Calculated properties

Formula  Space group  Case  Method  Remark  Result  measured
NbS2Se2Ti  C2/m  -  r2SCAN  -  electronic DOS in a window of about ±0.4 eV centered on the Fermi energy 0.451 states/eV per atom  -
Cd2CuMgO4  Cmmm  -  LDA  doubtful: it includes the strain energy of another functional's geometry  mixing enthalpy with respect to Cmmm MgCd3O4 and Cmmm MgCu3O4 82.81 meV per atom  -
Al5BN3As3  P3m1  C substituting for N (site 1 of 3), 1 in 12  HSE12  -  electronic DOS in a window of about ±0.4 eV centered on the Fermi energy 0.051 states/eV per atom  -
NTiV  P3m1  -  r2SCAN  -  electronic DOS in a window of about ±0.4 eV centered on the Fermi energy 0.442 states/eV per atom  -
Co6Fe3Ni2Pd4  Cm  -  PBEsol  -  electronic DOS in a window of about ±0.4 eV centered on the Fermi energy 1.183 states/eV per atom; electron spin polarization in an energy window around E_F -61.70 %; maximum local spin moment 2.642 Bohr magnetons; mixing enthalpy with respect to R3m FeCo2Ni2 and R3m FeCo2Pd2 13.51 meV per atom  -
CdPbS2  P1  neutral antisite S on the Pb sublattice (site 3 of 3), 24-atom simulation cell  HSE06  -  calculated widest band gap in the vicinity of the Fermi level 1.571 eV; calculated HOMO-LUMO gap 1.571 eV  -
Cs2F4Hg(001) slab  I4/mmm  slab thickness = 14.2 Å  r2SCAN  -  conduction band minimum below the vacuum level 2.6 eV  -
Ga3In3Se5Te  P3m1  -  DD-RSH-CAM  -  calculated widest band gap in the vicinity of the Fermi level 1.263 eV; calculated HOMO-LUMO gap 1.263 eV  -
Pd2AuZn  Fm-3m  (110) surface, 6.6 Å film  WC  -  E_vac − E_F 5.0 eV  -
Ca5S6Sr  C2/m  -  r2SCAN+D3(BJ)-ATM  -  hole conductivity effective mass (directional harmonic mean) 0.525 m_0  -
wurtz-kesterite Cu2S4SiZn  -  substitutional Pb on the Cu site (site 2 of 2), on 1 of 8 sublattice sites  HSE06  -  calculated widest band gap in the vicinity of the Fermi level 1.996 eV; calculated HOMO-LUMO gap 0.000 eV  undoped Cu2S4SiZn (wurtz-stannite, Pmn21): band gap 3.1 eV (indirect, E parallel to c, extrapolated to 0 K)
CaO2(001) slab  Immm  slab thickness = 11.4 Å  HSE06  -  mean nearest-neighbour distance 1.766 Å; geometric slab thickness excluding atomic radii 9.175 Å; minimum atomic pair distance r_min 1.465 Å  -